First-principles data

Within PBEsol on HSE06 geometries, the O vacancy (V_O) in rutile titania (charge +1, spin 1/2, about Cs symmetry, nucleus: Ti with 6 O at 1.87 to 2.02 Å, 2.82 Å from the atom with the most spin) (remark: hardly checked against measurements for such a metal; the defect's images may have set the spin's place; its structure isn't quite that of the measured centre; the orbital term is left out, and may be large) is found to have a dipolar hyperfine constant T for ⁴⁷Ti (A∥ = a_iso + 2T) of -2.07 MHz.
A Ti atom occupying a Si lattice site (Ti_Si) in beta-trisilicon tetranitride (charge -1, spin 1/2, about Cs symmetry, nucleus: Ti with 4 N at 1.93 to 1.99 Å, part of the defect and with the most spin) was studied in HSE06 (remark: transition-metal guests' couplings missed their lab check; the orbital term is left out, and may be large), where its dipolar hyperfine constant T for ⁴⁷Ti (A∥ = a_iso + 2T) equals -15.3 MHz.
An interstitial Ti atom (Ti_i) in gallium(III) nitride (GaN) (charge +3, spin 1/2, about Cs symmetry, nucleus: Ti with 6 N at 1.83 to 2.68 Å and 5 Ga at 2.46 to 2.58 Å, part of the defect and with the most spin) was studied in HSE06 (remark: transition-metal guests' couplings missed their lab check; the orbital term is left out, and may be large), where its dipolar hyperfine constant T for ⁴⁷Ti (A∥ = a_iso + 2T) equals 14.8 MHz.
Interstitial Ti in monoclinic HfO2 [P21/c] (charge +3, spin 1/2, about C1 symmetry, nucleus: Ti with 6 O at 1.89 to 2.67 Å and 2 Hf at 2.57 to 2.69 Å, part of the defect and with the most spin) was studied in DD-PBE0 on HSE06 geometries (remark: transition-metal guests' couplings missed their lab check; the orbital term is left out, and may be large), where its dipolar hyperfine constant T for ⁴⁷Ti (A∥ = a_iso + 2T) equals 11.2 MHz.
Ti on Si's site in 4H-SiC [P63mc] (4H polytype, charge -1, spin 1/2, on the quasi-cubic site of Si, about C1 symmetry, nucleus: Ti with 4 C at 2.02 to 2.12 Å, part of the defect and with the most spin) was studied in PBEsol on HSE06 geometries (remark: transition-metal guests' couplings missed their lab check; not fully relaxed; sensitive to the k-mesh; the orbital term is left out, and may be large), where its dipolar hyperfine constant T for ⁴⁷Ti (A∥ = a_iso + 2T) equals 8.42 MHz.
A Ti atom occupying a Zr lattice site (Ti_Zr) in monoclinic zirconium oxide (charge -2, spin 1, about C1 symmetry, nucleus: Ti with 7 O at 2.15 to 2.35 Å, part of the defect and with the most spin) was studied in HSE06 (remark: transition-metal guests' couplings missed their lab check; the orbital term is left out, and may be large), where its dipolar hyperfine constant T for ⁴⁷Ti (A∥ = a_iso + 2T) equals -2.96 MHz.